Calculated properties

According to ωB97M-V//ωB97X-D3(BJ), the gas-phase ion-pair formation e⁻ + AlMe2(NMe3) → AlMe2⁻ + NMe3⁺ + e⁻ (remark: not checked against measurements) has a thermochemical threshold energy at 0 K of 7.76 eV.
According to r2SCAN molecular dynamics, one impact of a neutral 30 eV Ar atom on graphite(0001) (incident along the normal, aimed at a point 0.1 Å from the middle of the widest gap between the top atoms, on a line that passes 1.32 Å from C at the top and 1.36 Å from C at the top, slab at 0 K, at the moment of the greatest force on the projectile) (remark: one trajectory, not a mean) has a force on the projectile of 30.7 eV/Å, a distance from the projectile to the nearest C atom of 1.88 Å, a depth of the projectile (below the host's highest atom, negative above it) of -1.12 Å and a kinetic energy of the projectile of 10.02 eV.
According to HSE06 on r2SCAN+rVV10 geometries, a 5-layer stack of BN in Ab Ca Bc Ca Ab stacking (sites lettered from the bottom, anions in capitals) (remark: not checked against measurements) has a calculated band gap of 5.56 eV.
At the HSE06 on r2SCAN geometries level, an O atom (bonded to 1 In, 1 Ga and 1 Zn; 2.11 Å from the defect) at interstitial H (charge +1; as a hydroxyl; nearest metals Ga at 2.4 Å, Zn at 2.4 Å, Zn at 2.6 Å, Zn at 2.9 Å and Zn at 3.2 Å) in melt-quenched amorphous InGaZnO4 (quench rate 270 K/ps) (remark: such values missed their lab check; a learned potential made the glass) shows a quadrupole coupling C_Q of ¹⁷O of -4.01 MHz.
At the r2SCAN-D4/SMD//B3LYP-D4 level, the Si–Si cleavage step in silicon wet etching by aqueous HF/acetic acid (cluster model Si(SiH3)(OH)2-SiH3) (explicit solvation by 3 extra waters, 1 molar etchant in preassociated form, associative channel) (remark: this method missed its lab check) shows a Gibbs energy barrier at 25 °C (largest rise from the reactants or any minimum reached first) of 61.8 kJ/mol and a log10 of the Eyring rate per bond in s⁻¹ (25 °C, 1 mol/L of preassociated etchant) of 2.0.
At the hybrid DFT (HSE06) level, a N atom occupying an O lattice site (NO) in zircon-type HfSiO4 (charge +3, spin 1, about C1 symmetry, nucleus: O with 1 Si at 1.63 Å and 2 Hf at 2.10 to 2.26 Å, 2.88 Å from the atom with the most spin) (remark: this charge is never the stable one; a lower, rearranged state exists) shows an isotropic ¹⁷O hyperfine coupling a of -1.76 MHz, an axial ¹⁷O hyperfine coupling b (A∥ = a + 2b) of -1.09 MHz, a quadrupole coupling eQVzz/h of ¹⁷O of -2.85 MHz, a field-gradient asymmetry η of 0.79, a net spin on the atom (in its Voronoi cell) of 0.009 electrons and a net p spin on the atom (in its PAW sphere) of 0.008 electrons.
According to transition-state theory on rev-vdW-DF2//r2SCAN+rVV10, MoO2Cl2 adsorbed on a full inhibitor layer of aniline (bound by aniline → C6H6N* + H*; 4.5 per nm²) on bare (001) face of TiSi2 in the C54 structure (Strukturbericht notation) (surface cell area 1.57 nm², p = 10 Pa) (remark: not checked against measurements; it binds more strongly between the inhibitors; rates may be too high at low temperature; the slab has a lower form; with estimated vibrations) has a log10 of the equilibrium fractional coverage by the intact molecule, ignoring reactions (400 °C) of -10.9.
At the PBE0-D3(BJ)//ωB97X-D3(BJ) level, the gas-phase dissociative ionization e⁻ + Nb(NtBu)Cl3 → Nb(NtBu)Cl2 + Cl⁺ + 2 e⁻ (remark: not checked against measurements) shows a thermochemical threshold energy at 0 K of 17.54 eV.
According to r2SCAN+rVV10, NH2 adsorbed on amorphous Al2O3 with 7.2 OH per nm² (coverage 0.90 per nm², intact) (remark: not checked against measurements; one small patch, and a learned potential made the glass; the surface is metastable, as it has a lower form) has an adsorption energy (negative if bound) of -1.07 eV.
According to hybrid DFT (HSE06), a Nb atom occupying a Si lattice site (NbSi) in zinc blende SiGe [F-43m] (atomically ordered alloy, net magnetization 0 μB/cell (q = +1), 1 μB/cell (q = 0)) has a transition level above valence band (+1/0) of 0.12 eV and a transition level below conduction band (+1/0) of 0.97 eV.
According to ωB97M-V//r2SCAN+rVV10, CoCp2 adsorbed on amorphous SiO2 with 4.1 OH per nm² (molecular adsorption, coverage 0.69 nm⁻²) (remark: the same calculation in r2SCAN+rVV10 missed its lab check; one small patch, and a learned potential made the glass; the surface is metastable, as it has a lower form) has an adsorption energy (negative if bound) of -0.92 eV.
According to detailed balance with unit sticking on rev-vdW-DF2, the CH2CHCHCH2/Ru(10-11) adsorption system (remark: this method missed its lab check on binding energies) has a log10 of the desorption rate constant in s⁻¹ (200 °C) of -11.4, a log10 of the desorption rate constant in s⁻¹ (300 °C) of -6.2 and a log10 of the desorption rate constant in s⁻¹ (400 °C) of -2.6.
At the DFT (r2SCAN) level, ordered Sc-for-Ga substitution (1 per 6 Ga sites) in GaN [P6_3mc] (wurtzite, charge-neutral Ga5ScN6 supercell, space group P31m, uniaxial tension along [0001], other stress components relaxed) (remark: on a k-mesh that may miss the band edges) shows a calculated band gap (from the highest filled to the lowest empty level, so zero if the guest adds carriers, at 0% tensile strain) of 2.73 eV, a calculated band gap (from the highest filled to the lowest empty level, so zero if the guest adds carriers, at 1% tensile strain) of 2.76 eV, a calculated band gap (from the highest filled to the lowest empty level, so zero if the guest adds carriers, at 2.5% tensile strain) of 2.66 eV, a calculated band gap (from the highest filled to the lowest empty level, so zero if the guest adds carriers, at 5% tensile strain) of 2.45 eV, a calculated band gap (from the highest filled to the lowest empty level, so zero if the guest adds carriers, at 7.5% tensile strain) of 2.20 eV and a calculated band gap (from the highest filled to the lowest empty level, so zero if the guest adds carriers, at 10% tensile strain) of 1.93 eV.
At the CCSD(T)//ωB97X-D3(BJ) level, the gas-phase dissociative ionization e⁻ + Hmmp → CH3OCH2C(CH3)OH + CH3⁺ + 2 e⁻ (parent molecule: 1-methoxy-2-methyl-2-propanol) shows a thermochemical threshold energy at 0 K of 13.47 eV.
According to DFT (r2SCAN), an O atom (bonded to 1 In and 3 Zn at 1.99 to 2.38 Å) in amorphous indium-zinc oxide (1:3 In:Zn) (sample 2, generated by quenching, no defect introduced) (remark: such values missed their lab check; a learned potential made the glass) has a quadrupole coupling C_Q of ¹⁷O of 1.64 MHz and a field-gradient asymmetry η of 0.79.
According to PBEsol + Landauer transport, Co solutes at the symmetric Σ3 (111)[1-10] tilt boundary in bcc W (interstitial occupancy, solute areal density of 2.87×10¹⁴ cm⁻²) (remark: the same calculation in r2SCAN missed its lab check on pure metals' clean boundaries; may not be converged) has a specific resistance added to the clean boundary's of -0.38 fΩ m², a specific resistance of 1.03 fΩ m², a mean electron reflection probability of 48.9 % and a Landauer conductance per area of 0.4747 ×10¹⁵ S/m².
At the r2SCAN+rVV10 level, Ta(NMe2)5 adsorbed on Si(100)-(2×1), with one NH2 and one H on each dimer, and every NH2 on the same side of the row (molecular adsorption, coverage 0.85 nm⁻²) shows a net Bader charge on the adsorbate of -0.01 e and a vacuum level shift on adsorption of -0.17 eV.
According to r2SCAN+rVV10, the reaction Si-CH3 + HCl → Si-Cl + CH4 of one molecule with one Si-CH3 bond in organosilicate glass (SiCOH) with one methyl group to each Si (modelled as Si22C22O33H66) (at one 1.84 Å bond picked as typical, with the attacked Si bonded to 3 O and 1 C, and the leaving C to 3 H and 1 Si at angles of 109°, 112° and 112° to the bond, in the product) (remark: the glass is a bond-switching model) has a Bader charge of the attacked Si of 3.20 e and a Bader charge of the molecule's Cl of -0.77 e.
At the a collision-limit estimate on ωB97M(2)//PBE0-D3(BJ) with Lindemann falloff level, the gas-phase reaction Al(C2H5)Br2 → AlBr2 + C2H5 (remark: not checked against measurements) shows a log10 of an upper bound on the rate constant in s⁻¹ (300 °C, in 100 Pa of N2) of -10.3.
At the DFT (r2SCAN) level, Cl(i) diffusion in NiSi [Pnma] (at rest Cl takes a site of Si and pushes that atom out, at the highest saddle for diffusion along [100], Cl next to 2 Ni and 2 Si, host Si displaced off the lattice sites) shows a shortest Cl-Ni distance of 2.03 Å, a shortest Cl-Si distance of 2.12 Å, a distance of Cl from the nearest ideal Si site (a vacated one) of 1.29 Å and a length of Cl's hop of 2.27 Å.
According to harmonic transition-state theory on RPBE//rev-vdW-DF2, HI* dissociation to H* and I* on the Si-terminated TaSi2(10-12) surface (remark: the surface itself rearranges) has a log10 of the backward rate constant in s⁻¹ (300 °C, per site at unit coverages) of 1.9.
At the transition-state theory on r2SCAN+rVV10 level, the reaction Mo(NMe2)4 → Mo(NMe2)3* + NMe2* (Mo(NMe2)4 = tetrakis(dimethylamido)molybdenum) on bare TiN(100) (1.16 nm² cell, gas at 10 Pa) (remark: this method missed its lab check on sticking probabilities; a higher saddle may lie on the way; a structure isn't fully relaxed; crowded by its periodic images; the path was followed in a higher electronic state; the product can fall back, so it assumes a further step that takes 1 s; with estimated vibrations) shows a log10 of the net rate per site in s⁻¹, ignoring competing reactions (150 °C) of -2.2, a log10 of the net rate per site in s⁻¹, ignoring competing reactions (250 °C) of -2.1, a log10 of the net rate per site in s⁻¹, ignoring competing reactions (350 °C) of -1.9 and a log10 of the net rate per site in s⁻¹, ignoring competing reactions (450 °C) of -1.8.
At the ωB97X-D3(BJ) level, gaseous Ti(OMe)4(OH2)⁻ (doublet, in loosely held pieces, anion of: aquatetramethoxotitanium) shows a zero-point energy of 5.144 eV.
At the harmonic transition-state theory on optB88-vdW//rev-vdW-DF2 level, Al(CH3)3Br(ads) → Al(CH3)2Br(ads) + CH3(ads) on γ-TiAl(110) with Al termination (remark: the same calculation in rev-vdW-DF2 missed its lab check on barriers) shows a log10 of the forward rate constant in s⁻¹ (200 °C) of 4.8, a log10 of the forward rate constant in s⁻¹ (300 °C) of 6.0, a log10 of the forward rate constant in s⁻¹ (400 °C) of 6.8 and a log10 of the backward rate constant in s⁻¹ (300 °C, per site at unit coverages) of 2.6.